{"compound": "trigonal tellurium", "space_group": "P3_121, No. 152", "system": "no spin", "method": "rev-vdW-DF2", "density [g/cm³]": 6.33, "states at Fermi level [per eV per atom]": 0.002, "measured": "Te (hexagonal-rhombohedral, metallic, P3121): density = 6.24 g/cm³"}
{"compound": "Cs4SrSn3Se9", "space_group": "R3, No. 146", "method": "r²SCAN+rVV10", "density [g/cm³]": 4.72, "energy above competing phases [meV/atom]": -14, "cohesive energy [eV/atom]": 3.50}
{"compound": "Li2CuSb", "space_group": "F-43m, No. 216", "method": "r²SCAN+rVV10", "density [g/cm³]": 5.36, "energy above competing phases [meV/atom]": 32, "cohesive energy [eV/atom]": 3.01}
{"compound": "TiNb3O6", "space_group": "R-3, No. 148", "method": "r²SCAN", "density [g/cm³]": 5.37, "energy above competing phases [meV/atom]": -53, "cohesive energy [eV/atom]": 6.89}
{"compound": "Sr7Hf(BO3)6", "space_group": "R-3, No. 148", "method": "r²SCAN", "density [g/cm³]": 4.48, "energy above competing phases [meV/atom]": -2, "cohesive energy [eV/atom]": 6.48}
{"compound": "Na4Mn2O5", "space_group": "Fddd, No. 70", "method": "r²SCAN", "density [g/cm³]": 3.61, "energy above competing phases [meV/atom]": -29, "cohesive energy [eV/atom]": 4.18}
{"compound": "Ti4Ir3", "space_group": "P-1, No. 2", "method": "r²SCAN", "density [g/cm³]": 12.20, "energy above competing phases [meV/atom]": 22, "cohesive energy [eV/atom]": 6.59, "states at Fermi level [per eV per atom]": 0.54}
{"compound": "Zr3Tc2Zn", "space_group": "P-3m1, No. 164", "method": "r²SCAN", "density [g/cm³]": 8.27, "energy above competing phases [meV/atom]": 2, "cohesive energy [eV/atom]": 5.59, "states at Fermi level [per eV per atom]": 0.46}
{"compound": "CaMnFeGe2", "space_group": "I-4m2", "method": "r²SCAN", "density [g/cm³]": 5.47, "energy above competing phases [meV/atom]": 54, "cohesive energy [eV/atom]": 3.93, "states at Fermi level [per eV per atom]": 0.24}
{"compound": "Rb2Pb2O3", "space_group": "I2_13, No. 199", "method": "r²SCAN+rVV10", "density [g/cm³]": 6.48, "energy above competing phases [meV/atom]": -57, "cohesive energy [eV/atom]": 3.77}
{"compound": "Mn3Pt", "space_group": "P63/mmc", "method": "r²SCAN", "density [g/cm³]": 10.27, "energy above competing phases [meV/atom]": 24, "cohesive energy [eV/atom]": 4.30, "states at Fermi level [per eV per atom]": 0.48}
{"compound": "erbium oxysulfide", "space_group": "P-3m1, No. 164", "method": "HSE", "density [g/cm³]": 8.38, "energy above competing phases [meV/atom]": -99, "measured": "density = 8.16 g/cm³ (X-ray)"}
{"compound": "TbAgGa2", "space_group": "Cmcm", "method": "r²SCAN", "density [g/cm³]": 8.72, "energy above competing phases [meV/atom]": 58, "states at Fermi level [per eV per atom]": 0.36}
{"compound": "ordered BeSe0.5S0.5", "space_group": "P-4m2, No. 115", "method": "r²SCAN", "density [g/cm³]": 3.40, "energy above competing phases [meV/atom]": 16, "cohesive energy [eV/atom]": 4.33}
{"compound": "NaC2H3N4·2H2O", "space_group": "P-1, No. 2", "method": "r²SCAN+rVV10", "density [g/cm³]": 1.66, "energy above competing phases [meV/atom]": 114, "cohesive energy [eV/atom]": 4.17}
{"compound": "Ca2Hf3O8", "space_group": "C2/m, No. 12", "method": "r²SCAN", "density [g/cm³]": 6.75, "energy above competing phases [meV/atom]": 62, "cohesive energy [eV/atom]": 7.16}
{"compound": "Cu2SiSe3", "space_group": "Cc, No. 9", "method": "r²SCAN+rVV10", "density [g/cm³]": 5.32, "energy above competing phases [meV/atom]": 17, "cohesive energy [eV/atom]": 3.88, "measured": "density = 5.237 g/cm³ (β, monoclinic, X-ray density)"}
{"compound": "BaZnPF", "space_group": "P4/nmm, No. 129", "method": "r²SCAN", "density [g/cm³]": 5.15, "energy above competing phases [meV/atom]": -14, "cohesive energy [eV/atom]": 4.05}
{"compound": "Cs3AuGe4", "space_group": "Pmmn, No. 59", "method": "r²SCAN", "density [g/cm³]": 5.00, "energy above competing phases [meV/atom]": -54, "cohesive energy [eV/atom]": 2.96}
{"compound": "BaCrF5", "space_group": "P212121", "method": "r²SCAN+U", "density [g/cm³]": 4.83, "energy above competing phases [meV/atom]": -77}
{"compound": "Ho3Ni2Si3", "space_group": "Cmcm, No. 63", "method": "r²SCAN", "density [g/cm³]": 8.12, "energy above competing phases [meV/atom]": -5, "states at Fermi level [per eV per atom]": 0.31}
{"compound": "ScInTe2", "space_group": "R-3m, No. 166", "method": "r²SCAN+rVV10", "density [g/cm³]": 5.72, "energy above competing phases [meV/atom]": 21, "cohesive energy [eV/atom]": 3.96, "states at Fermi level [per eV per atom]": 0.13}
{"compound": "Ca2Mn3O8", "space_group": "C2/m", "method": "r²SCAN", "density [g/cm³]": 4.16, "energy above competing phases [meV/atom]": -43, "cohesive energy [eV/atom]": 5.34}
{"compound": "Cs2LiGaF6", "space_group": "P-3m1, No. 164", "method": "r²SCAN", "density [g/cm³]": 4.47, "energy above competing phases [meV/atom]": -5, "cohesive energy [eV/atom]": 4.19}
{"compound": "Sc4Sn3", "space_group": "I-43d, No. 220", "method": "r²SCAN", "density [g/cm³]": 5.31, "energy above competing phases [meV/atom]": 13, "cohesive energy [eV/atom]": 4.40, "states at Fermi level [per eV per atom]": 0.18}
{"compound": "manganese molybdate", "space_group": "C2/c, No. 15", "method": "r²SCAN+U", "density [g/cm³]": 4.16, "measured": "MnMoO4 (monoclinic, C2/m): density = 4.05 g/cm³ (298 K)"}
{"compound": "potassium stannate", "space_group": "Pnma, No. 62", "method": "r²SCAN", "density [g/cm³]": 3.88, "energy above competing phases [meV/atom]": -22, "cohesive energy [eV/atom]": 4.03, "measured": "density = 3.83 g/cm³ (X-ray density, X-ray diffraction)"}
{"compound": "Pb3O4", "space_group": "Pbam", "method": "r²SCAN", "density [g/cm³]": 9.55, "energy above competing phases [meV/atom]": 35, "cohesive energy [eV/atom]": 3.96, "measured": "Pb3O4 (P42/mbc): density = 9.1 g/cm³ (298 K); Pb3O4 (tetragonal, P42/mbc): cohesive energy = 3.3927 eV per atom (0 K)"}
{"compound": "Li6Zr2O7", "space_group": "C2/c, No. 15", "method": "r²SCAN", "density [g/cm³]": 3.57, "energy above competing phases [meV/atom]": -14, "cohesive energy [eV/atom]": 5.49}
{"compound": "Al6Ge5", "space_group": "R-3c", "method": "r²SCAN", "density [g/cm³]": 3.95, "energy above competing phases [meV/atom]": 45, "cohesive energy [eV/atom]": 3.68}
{"compound": "NdEuMn4Ge4", "space_group": "P4/mmm, No. 123", "method": "r²SCAN", "density [g/cm³]": 7.01, "energy above competing phases [meV/atom]": 3, "states at Fermi level [per eV per atom]": 0.56}
{"compound": "MnFeCo2", "space_group": "Fm-3m, No. 225", "method": "r²SCAN", "density [g/cm³]": 8.26, "energy above competing phases [meV/atom]": 19, "cohesive energy [eV/atom]": 4.54, "states at Fermi level [per eV per atom]": 0.39}